Computed values

Formula  Space group  Functional  Shear modulus [GPa]  Young's modulus [GPa]  Poisson ratio  Density [g/cm³]  Hydrostatic bulk modulus [GPa]  Universal anisotropy index  measured
Ru<sub>2</sub>Tl<sub>2</sub>O<sub>7</sub>  Fd-3m, cubic  r²SCAN  81.7  212  0.30  9.00  174  0.01  -
FeErB<sub>4</sub>  Pbam, orthorhombic  r²SCAN  197  448  0.14  7.88  203  0.13  -
SnMn<sub>3</sub>C  Pm-3m, cubic  r²SCAN  61.3  151  0.23  7.17  94.0  0.06  -
Zn<sub>2</sub>AuLaSi  Imm2, orthorhombic  r²SCAN  46.8  121  0.29  8.48  96.8  0.43  -
Pt<sub>6</sub>MnTa  P4/mmm, tetragonal  r²SCAN  102  270  0.32  19  249  0.39  -
PdLi<sub>2</sub>F<sub>6</sub>  P4<sub>2</sub>/mnm, tetragonal  r²SCAN  27.5  70.9  0.29  4.06  56.4  1.7  density = 4 g/cm³ (Na2SnF6 type, pycnometry)
Bi<sub>4</sub>CrTi<sub>10</sub>Sb  I422, tetragonal  r²SCAN  55.9  142  0.27  8.10  103  0.29  -
AsOF<sub>3</sub>  P1, triclinic  r²SCAN+rVV10  11.5  29.1  0.27  3.87  15.4  4.7  -
Ni<sub>2</sub>ZrB<sub>2</sub>  I4/mmm, tetragonal  r²SCAN  152  378  0.24  7.43  245  0.29  -
LuPdGa2  Cmcm  r²SCAN  57.1  147  0.28  9.91  113  0.58  -
SnZr<sub>4</sub>C<sub>2</sub>Sb  P-6m2, hexagonal  r²SCAN  66.6  172  0.29  7.24  139  0.64  -
Al<sub>3</sub>Au<sub>4</sub>Mg  I4/mmm, tetragonal  r²SCAN  20.4  58.1  0.42  11.3  125  3.6  -